Relaxed structures from a DFT study of Cu on Ga's site near the interface of amorphous Al2O3 on amorphous InGa3Zn2O8

They can include metastable forms and reference structures, such as a clean host or a free molecule. Learned potentials proposed many of the starting structures, and made any amorphous part.

A periodic cell (Al104CuGa59In20O316Zn40, charge +4, net moment 2 μB), relaxed in HSE06:
540
Lattice="11 11 0 -11 11 0 0 0 25.3497" pbc="T T T"
O -3.132 9.372 0.222
O 7.863 9.377 0.202
Ga -2.669 14.933 0.177
Ga -2.683 3.899 0.283
O 0.271 9.899 0.28
O 0.281 20.907 0.28
In 2.508 3.862 0.384
O 5.491 7.115 0.379
In 2.53 14.922 0.393
O -5.391 7.198 0.719
Zn -3.438 11.321 0.687
Zn 7.509 11.315 0.655
Zn -7.366 11.646 0.697
Zn 3.567 11.723 0.681
Ga -1.424 9.091 0.932
Ga -5.482 16.21 0.875
Ga -1.415 20.096 0.915
Ga 3.412 7.284 0.951
Ga 5.535 16.258 0.969
Ga 3.439 18.343 1.015
O 3.662 5.42 1.123
O -2.071 5.471 1.135
O -2.092 16.501 1.054
O 3.68 16.473 1.145
O 1.51 7.718 1.183
O -5.139 14.211 1.157
O 5.788 14.22 1.218
In -0.043 17.184 1.215
O 1.508 18.709 1.191
In -0.041 6.194 1.251
O -2.012 2.844 1.645
O -7.976 13.295 1.649
O -2.034 13.864 1.564
Zn -0.081 13.888 1.637
Zn -0.073 2.886 1.708
O 3.27 10.148 1.733
O 0.336 12.001 1.745
O 2.951 13.34 1.676
O 0.372 1.007 1.769
O -7.718 10.103 1.762
Zn -9.561 9.674 1.898
Zn 1.434 9.704 1.888
O -2.025 10.558 2.134
O 8.988 10.553 2.115
O -4.722 11.366 2.159
O 6.275 11.379 2.167
O 0.737 4.499 2.337
O -1.145 7.799 2.328
O 0.688 15.499 2.347
O -1.146 18.788 2.301
Ga -4.942 13.107 2.581
Ga 6.03 13.112 2.622
O 3.967 7.812 2.672
O -5.011 16.55 2.69
Zn -2.729 17.422 2.675
O -5.01 5.533 2.804
Zn -2.724 6.411 2.756
O -7.072 7.816 2.784
O 7.194 8.041 2.872
O -3.754 8.013 3.107
Ga -0.725 11.4 3.139
Ga 10.284 11.384 3.133
Zn -2.325 14.66 3.243
Zn -2.332 3.678 3.31
Ga -5.387 7.307 3.347
Ga 5.619 7.3 3.296
In -3.727 10.024 3.445
Ga 3.868 9.952 3.426
In 7.292 10.015 3.402
Ga -8.168 13.008 3.42
Ga -7.155 9.88 3.475
Ga 2.802 13.058 3.458
O 0.359 9.85 3.589
O 0.355 20.831 3.585
O -6.342 13.553 3.81
Zn -6.242 15.576 3.785
O 0.931 6.758 3.882
O -3.733 13.443 3.942
O 4.635 13.564 3.861
Zn 4.751 15.6 3.902
O 0.954 17.753 3.892
Ga -0.312 19.07 3.931
Ga -0.314 8.099 3.956
O 7.253 13.455 3.96
Ga 1.275 4.856 4.053
O -8.138 11.368 4.144
O 2.864 11.396 4.138
Ga 1.228 15.854 4.072
Zn 2.791 7.178 4.173
O -2.325 16.26 4.219
O -1.006 1.829 4.291
O -2.309 5.26 4.309
O 5.437 9.806 4.35
O -1.025 12.854 4.298
Zn 2.794 18.158 4.333
O -5.577 9.777 4.39
O 1.784 2.986 4.521
O 3.13 5.266 4.595
O 1.729 13.99 4.575
O 3.086 16.226 4.693
O 2.992 8.929 4.934
O -2.382 10.677 4.925
O 8.57 10.682 4.926
O -8.035 8.937 5.042
O 5.257 7.262 5.111
Zn -9.416 10.337 5.099
Zn 1.611 10.32 5.081
O -5.85 7.241 5.174
Ga -2.71 12.515 5.227
Ga 8.29 12.524 5.211
Ga -5.497 13.461 5.503
O -5.103 15.28 5.536
Ga 5.457 13.483 5.565
O 5.882 15.285 5.623
O -1.067 18.979 5.565
O -0.951 8.042 5.652
Zn -0.325 2.939 5.835
O 0.533 4.71 5.788
Zn -0.317 13.938 5.837
O 0.478 15.728 5.813
Ga 4.647 8.889 5.892
Ga -6.368 8.875 5.975
O -4.365 12.158 6.121
In -3.205 16.004 6.091
In -3.217 5.004 6.194
O 6.647 12.232 6.188
Zn 4.789 5.859 6.268
In 2.439 3.804 6.433
Zn 4.8 16.877 6.423
O -2.253 2.885 6.485
O -2.31 13.892 6.523
In 2.423 14.92 6.501
Zn -0.269 6.322 6.557
In 9.071 9.551 6.639
Zn -0.314 17.358 6.581
In -1.952 9.552 6.663
O 0.637 10.324 6.698
O -6.92 13.451 6.698
O 4.015 13.468 6.74
O 0.534 21.278 6.661
O 4.52 10.484 6.942
O -6.451 10.457 7.006
O -3.943 9.158 7.214
O 7.032 9.177 7.176
O 0.955 2.485 7.389
Ga -4.681 10.828 7.409
Ga 6.288 10.838 7.371
O 0.932 13.522 7.423
O -1.905 16.728 7.443
O 1.309 18.055 7.43
O -1.836 5.752 7.465
O 1.237 7.088 7.53
O 3.604 5.078 7.596
O 4.215 8.07 7.624
Zn 1.549 11.694 7.641
O -4.72 16.954 7.62
O -4.696 6.007 7.67
Zn -9.547 11.585 7.731
Ga 0.826 19.743 7.744
O -6.79 8.054 7.799
Ga 0.831 8.805 7.787
O 3.627 16.101 7.758
O 8.794 11.247 8.036
O -2.211 11.261 8.014
O -0.953 19.728 8.328
Ga -6.586 12.902 8.406
Ga 4.404 12.923 8.443
In 7.978 13.21 8.423
Zn 2.862 6.74 8.534
O -0.919 8.966 8.521
In -2.981 13.226 8.493
Ga 3.833 9.78 8.582
In 6.127 7.831 8.657
Ga -7.156 9.788 8.663
O 6.069 12.139 8.741
O -4.871 12.232 8.705
Zn 2.845 17.726 8.666
In -4.838 7.819 8.776
O 3.095 11.726 8.843
Ga -5.759 15.868 8.789
O -8.992 9.511 8.88
O -7.879 11.734 8.854
Ga 5.408 15.825 8.941
O 2.064 9.411 8.961
Ga 0.315 2.724 9.136
O -3.918 3.967 9.07
Zn -2.259 5.089 9.198
Ga 0.35 13.733 9.193
Zn -2.197 16.08 9.202
O -4.024 15.091 9.413
O 0.258 0.864 9.535
O -1.398 3.184 9.516
O -1.388 14.207 9.491
O -5.497 9.736 9.588
O 5.39 9.664 9.619
O -6.605 14.319 9.598
O 4.581 6.381 9.709
Ga -1.386 10.84 9.665
Ga 9.592 10.964 9.705
O 0.219 11.876 9.67
O 4.46 14.277 9.673
O 1.605 14.925 9.841
O 1.525 3.898 9.884
Ga -1.507 7.898 9.921
Ga -1.524 18.911 9.864
O -6.107 6.291 9.992
O -3.233 7.348 9.993
O -3.34 18.636 10.064
O -0.982 17.228 10.229
Zn -9.116 11.03 10.319
Zn 1.876 11.047 10.302
O -0.986 6.201 10.377
O -2.738 11.93 10.526
O 8.179 11.951 10.539
Zn -4.673 11.224 10.557
Zn 6.255 11.189 10.565
O 2.086 17.905 10.594
O 2.095 6.802 10.733
Ga 3.021 3.274 10.825
O -1.059 20.481 10.789
Ga 3.066 14.342 10.866
O -1.164 9.445 10.999
In 0.672 16.419 11.081
In 0.639 5.296 11.192
O -7.974 9.818 11.267
Zn -4.295 15.571 11.298
O 2.834 9.838 11.383
Ga 4.059 6.325 11.484
O -8.526 12.678 11.524
In -1.932 2.48 11.647
O 2.512 12.717 11.586
Zn -3.135 6.3 11.722
In -1.731 13.387 11.685
Ga 4.496 17.313 11.783
Ga 2.271 19.285 11.827
Cu 7.304 7.358 11.903
Ga 2.075 8.299 11.86
O 3.46 4.602 12.034
O 5.911 6.171 11.965
O 0.032 14.493 11.955
O -0.097 3.287 12.089
O -5.605 12.047 12.057
O -2.643 15.225 12.128
O 3.656 15.61 12.089
O -2.791 4.394 12.173
O 5.468 11.717 12.33
O -0.462 0.555 12.387
O -4.88 6.817 12.493
Zn -7.247 11.136 12.49
Zn 3.667 11.114 12.548
O -2.276 19.36 12.574
Ga -0.737 20.696 12.671
Ga 1.119 1.389 12.787
O 3.467 7.508 12.838
Ga -1.154 9.085 12.838
O -7.452 7.469 12.935
O -0.603 12.018 12.883
Ga 1.177 12.482 12.904
O -2.497 7.827 12.982
O 0.582 8.21 13.014
O 0.733 19.441 12.957
O 0.624 16.655 13.188
O 0.419 5.48 13.271
Ga -4.735 12.835 13.43
O 6.073 8.878 13.536
O -4.854 14.689 13.529
Ga -4.245 8.222 13.567
O -8.878 11.011 13.577
O 8.152 12.665 13.597
Al 0.133 15.041 13.647
Zn 4.384 4.497 13.72
O 2.048 11.026 13.655
Ga 6.287 12.671 13.65
O -2.894 13.03 13.7
Al -0.015 3.871 13.797
O -4.451 10.023 13.804
O 6.132 14.495 13.791
Al -3.024 15.07 13.841
Zn 4.257 15.1 13.814
Al -3.193 4.203 13.861
O 6.758 9.776 13.91
O 1.146 2.585 14.147
O 1.349 13.848 14.087
Al 0.745 18.082 14.147
Al 0.608 6.896 14.226
O -1.224 9.99 14.432
O 9.748 10.098 14.467
O -1.583 3.838 14.636
Al 3.561 7.428 14.608
Ga -1.512 11.902 14.631
O -1.363 15.019 14.594
O 4.805 6.213 14.716
O -3.39 16.691 14.739
Al -7.231 7.482 14.767
O -3.493 5.643 14.86
Ga 9.244 11.834 14.871
O 4.261 16.707 15.004
O 2.119 6.486 15.066
O -5.176 7.636 15.146
O 3.386 9.127 15.134
O -7.55 9.238 15.144
O -5.44 12.416 15.131
Al -8.854 10.452 15.221
O 2.111 17.768 15.183
O -0.629 18.275 15.203
Al 2.089 10.425 15.291
Al -4.515 10.843 15.337
O 3.512 3.749 15.373
O -0.643 7.214 15.381
O 5.506 12.398 15.38
O 3.317 14.456 15.53
Al -5.118 5.859 15.718
Al -4.909 16.755 15.72
Al -2.146 17.506 15.772
Al -0.891 19.981 15.82
Al 1.196 2.313 15.912
O 0.689 4.142 15.927
Al 2.305 4.945 15.949
Al -2.248 6.523 15.86
Al -0.972 8.967 15.903
O -2.894 11.288 15.927
O -0.379 12.87 15.898
Al 1.512 13.494 15.87
Al 2.552 16.141 15.871
O -0.582 1.794 16.045
O -2.65 8.262 16.147
O 0.724 9.598 16.122
O -8.663 12.001 16.069
O 2.368 11.951 16.108
Al -6.186 13.768 16.14
O 0.876 15.263 16.114
O 0.755 20.657 16.072
O 8.024 11.303 16.207
O -2.527 19.279 16.156
Al 4.745 13.806 16.343
Al -1.013 14.558 16.38
Al -1.182 3.576 16.46
O 5.763 9.582 16.498
Al 6.27 11.258 16.46
O -5.02 15.151 16.497
O -5.219 9.818 16.557
O 5.823 15.197 16.588
Al -4.325 8.264 16.782
Al 4.078 9.08 16.802
Al -6.859 9.291 16.799
O -2.75 13.752 16.921
O -1.971 16.135 16.911
O -2.856 2.901 17.012
O -1.941 5.173 16.979
Al 6.994 8.424 17.029
O 4.061 7.406 17.059
O -6.819 7.588 17.08
O -4.217 17.643 17.092
O -4.159 6.406 17.209
Al -3.629 4.456 17.425
Al -3.496 15.209 17.416
Al -2.912 12.113 17.488
O 2.97 10.104 17.584
O -8.044 10.209 17.59
O -6.613 13.029 17.645
O 2.731 16.295 17.61
O 2.549 5.198 17.651
Al 8.17 12.323 17.697
O 1.576 2.543 17.808
O 4.314 12.963 17.789
O 1.631 13.527 17.829
Al 1.216 20.612 17.837
Al 1.204 9.54 17.881
Al -8.219 12.035 17.93
Al 2.736 11.955 17.982
O 6.528 11.791 18.128
O -0.609 14.454 18.227
Al 2.988 17.946 18.192
O 1.541 18.938 18.232
O -0.625 3.433 18.289
Al 2.937 6.838 18.257
O 1.505 7.856 18.287
O -0.656 9.071 18.26
O -4.37 11.609 18.337
Al 1.309 15.332 18.272
O -0.634 20.121 18.263
Al 1.213 4.277 18.485
O -4.042 8.551 18.506
O -1.51 11.767 18.49
O -9.977 11.22 18.627
O 1.026 11.193 18.596
Al 0.027 12.794 18.56
O 0.248 16.732 18.553
Al 0.029 1.784 18.657
O 0.178 5.69 18.656
O 7.107 8.574 18.717
O 9.484 11.823 18.678
Al -1.475 5.048 19.043
Al -3.661 6.863 19.002
Al -0.164 7.399 19.039
O -3.413 15.798 19.048
Al -1.37 16.052 18.965
Al -3.616 17.762 18.999
Al -0.103 18.431 18.982
O -3.397 4.75 19.142
O -1.926 6.847 19.145
O -1.874 17.829 19.056
Al -5.756 12.55 19.186
Al 5.171 12.492 19.323
Al -4.538 10.049 19.439
Al -1.444 10.229 19.398
Al 9.597 10.211 19.476
O -6.201 9.335 19.627
O -7.473 11.932 19.637
O 4.768 9.168 19.734
O 3.49 11.739 19.724
O 3.553 17.789 19.825
O 3.555 6.69 19.891
Al 6.45 9.747 19.944
O -4.96 6.418 20.11
O 6.076 6.403 20.119
O -4.904 13.881 20.111
O 1.969 15.256 20.054
O 1.949 4.204 20.162
O -2.946 10.104 20.249
O 6.044 13.857 20.193
O 0.59 1.873 20.331
O 0.564 12.883 20.271
O 8.14 10.176 20.391
O 2.025 9.621 20.511
Al -9.882 11.126 20.535
Al 1.053 11.14 20.497
Al -4.785 15.649 20.545
Al -6.014 7.821 20.65
O -8.769 9.74 20.603
O -5.209 11.443 20.615
O 5.933 11.414 20.569
Al 6.209 15.663 20.562
O -1.117 4.685 20.746
Al 3.711 10.196 20.746
Al -7.093 10.472 20.678
O -1.117 15.71 20.683
O 0.309 18.468 20.699
O 0.232 7.407 20.767
O -0.505 10.361 20.835
Al 3.026 16.479 20.848
Al 3.014 5.419 20.932
Al 4.988 7.656 20.865
O -0.4 21.297 20.87
Al 1.397 14.047 21.23
Al 1.407 2.98 21.346
O 4.463 4.509 21.403
O 4.457 15.581 21.396
O 6.443 8.741 21.5
Al 6.72 12.74 21.546
Al -4.306 12.764 21.473
Al 0.143 5.762 21.635
Al 1.738 8.112 21.582
O -4.649 8.61 21.556
Al 0.157 16.813 21.573
Al 1.841 19.141 21.563
O -7.307 8.209 21.904
O 3.607 8.408 21.904
Al -3.284 9.564 21.905
O -2.643 13.339 21.942
O 1.91 6.246 22.017
O 8.367 13.39 21.97
O -3.717 15.864 22.003
O 1.908 17.238 21.97
O -3.746 4.886 22.061
Al 7.804 9.689 22.066
Al -2.039 15.195 22.133
Al -2.081 4.221 22.165
O 2.765 13.458 22.246
O 1.141 11.347 22.276
O -9.859 11.404 22.326
O -8.205 13.397 22.297
O 0.503 14.988 22.389
O 0.546 3.985 22.458
O -6.966 10.918 22.486
O 4.009 10.956 22.456
Al -0.292 10.175 22.625
O -1.813 9.021 22.734
Al -6.753 14.305 22.664
Al 4.226 14.367 22.658
Al -0.229 21.207 22.677
O 5.173 6.661 22.823
O -3.783 11.111 22.829
O -5.266 13.398 22.83
O -1.128 17.029 22.785
O -1.748 20.102 22.844
O -1.143 5.93 22.887
O 7.172 11.186 22.874
O 5.704 13.419 22.86
Al 2.583 11.841 23.04
O 0.87 8.809 23.064
Al -8.386 11.778 23.094
O 0.943 19.83 23.064
Al -4.373 16.842 23.335
O -5.935 6.4 23.431
Al -4.37 5.779 23.462
Al -6.706 7.925 23.506
Al 4.273 8.018 23.488
Al -5.504 10.812 23.517
Al 5.458 10.906 23.515
Al -2.439 12.395 23.45
Al -1.679 7.444 23.576
Al 8.715 12.681 23.576
Al -1.648 18.468 23.572
O -0.96 11.481 23.868
O 10.081 11.576 23.929
O -1.682 14.732 23.913
O -1.676 3.584 23.958
O -3.355 7.114 24.042
O -3.363 18.167 23.956
Al 0.078 3.988 24.113
O -5.512 9.152 24.129
O 5.482 9.214 24.087
Al 0.083 14.961 24.062
O -6.859 14.509 24.405
O 4.107 14.494 24.414
O 2.942 7.982 24.611
O -8.02 8.047 24.67
O -8.82 11.55 24.739
O 2.154 11.564 24.69
Al -5.214 13.582 24.742
O -4.358 15.643 24.717
O -4.309 4.593 24.835
Al 1.106 8.382 24.798
O -3.41 12.925 24.842
Al 5.752 13.622 24.785
Al 1.15 19.393 24.802
O -5.815 11.865 24.894
O 5.163 11.896 24.934
O 7.57 12.97 24.911
O 0.957 5.183 25.024
O -0.669 7.7 25.009
Al 6.654 8.235 25.012
O 0.961 16.148 25.003
O -0.643 18.704 25.003
O 0.617 2.63 25.113
Al -4.344 8.201 25.071
O 0.557 13.593 25.063
Al 0.448 11.757 25.227
Al 0.48 0.773 25.267
